Task: estimate the DFT-r2SCAN result for CoPtGe (space group P21/m).
Answer: occupation n_3d per Co atom 7.8, Co 3d-band center vs. E_F (occupied states) -2.28 eV, occupation n_5d per Pt atom 9.0, Pt 5d-band center vs. E_F (occupied states) -3.83 eV, occupation n_4s per Ge atom 1.5 and Ge 4s-band center vs. E_F (occupied states) -9.69 eV

Task: estimate the DFT-r2SCAN result for Ca2Fe2Si2N (space group C2/m, no. 12).
Answer: occupation n_3d per Fe atom 6.7, Fe 3d-band center vs. E_F (occupied states) -2.60 eV, occupation n_3p per Si atom 3.5, Si 3p-band center vs. E_F (occupied states) -2.77 eV, occupation n_2p per N atom 4.4 and N 2p-band center vs. E_F (occupied states) -4.25 eV

Q: What does DFT-r2SCAN give for BaIn2Sn9 (space group R-3m, no. 166)?
A: The occupation n_5p per Ba atom is 6.0, the Ba 5p-band center vs. E_F (occupied states) is -14.60 eV, the occupation n_5s per In atom is 1.7, the In 5s-band center vs. E_F (occupied states) is -4.24 eV, the occupation n_5p per In atom is 1.3 and the In 5p-band center vs. E_F (occupied states) is -3.28 eV.

Q: What does DFT-r2SCAN give for RbBa2ReO6 (space group P21/c)?
A: The occupation n_2p per O atom is 5.1 and the barycentre of the filled part of the O 2p band referenced to the valence band edge E_v is -1.88 eV.

Task: estimate the DFT-r2SCAN result for GeSi2O6 (space group C2/c, no. 15).
Answer: occupation n_2p per O atom 5.1 and barycentre of the filled part of the O 2p band referenced to the valence band edge E_v -2.52 eV

Q: What does DFT-r2SCAN give for Sr2Mg12Sn7 (space group P-3)?
A: The occupation n_5s per Sn atom is 1.7, the Sn 5s-band center vs. E_F (occupied states) is -7.70 eV, the occupation n_5p per Sn atom is 4.5 and the Sn 5p-band center vs. E_F (occupied states) is -2.38 eV.

Task: estimate the r2SCAN+rVV10 result for Y3BiSb2 (space group Immm, no. 71).
Answer: occupation n_4d per Y atom 2.0, occupation n_6s per Bi atom 1.6, Bi 6s-band center vs. E_F (occupied states) -10.82 eV, occupation n_6p per Bi atom 3.9, Bi 6p-band center vs. E_F (occupied states) -2.18 eV and occupation n_5s per Sb atom 1.5

Q: What does DFT-r2SCAN give for La8NiAu2 (space group C2/m, no. 12)?
A: The occupation n_5d per Au atom is 9.4 and the Au 5d-band center vs. E_F (occupied states) is -4.94 eV.

Q: What does DFT-r2SCAN give for RbNaSnO3 (space group C2/c, no. 15)?
A: The occupation n_4p per Rb atom is 6.0, the barycentre of the filled part of the Rb 4p band referenced to the valence band edge E_v is -9.27 eV, the occupation n_5s per Sn atom is 0.7, the barycentre of the filled part of the Sn 5s band referenced to the valence band edge E_v is -5.68 eV, the occupation n_5p per Sn atom is 1.0 and the barycentre of the filled part of the Sn 5p band referenced to the valence band edge E_v is -2.99 eV.

Q: What does r2SCAN+rVV10 give for C4H4ON2S (space group P-1)?
A: The occupation n_2p per C atom is 2.4, the barycentre of the filled part of the C 2p band referenced to the valence band edge E_v is -5.68 eV, the occupation n_1s per H atom is 0.6, the barycentre of the filled part of the H 1s band referenced to the valence band edge E_v is -6.91 eV, the occupation n_2p per O atom is 4.6 and the barycentre of the filled part of the O 2p band referenced to the valence band edge E_v is -3.27 eV.

Q: What does r2SCAN+U give for Cs2Rb3PuO6 (space group C2/m, no. 12)?
A: The occupation n_5p per Cs atom is 5.9, the barycentre of the filled part of the Cs 5p band referenced to the valence band edge E_v is -7.37 eV, the occupation n_4p per Rb atom is 5.9, the barycentre of the filled part of the Rb 4p band referenced to the valence band edge E_v is -10.25 eV, the occupation n_6d per Pu atom is 1.7 and the barycentre of the filled part of the Pu 6d band referenced to the valence band edge E_v is -2.43 eV.

Task: estimate the DFT-r2SCAN result for Li4Tl3Pb (space group I4/mmm, no. 139).
Answer: occupation n_6p per Pb atom 3.0 and Pb 6p-band center vs. E_F (occupied states) -2.02 eV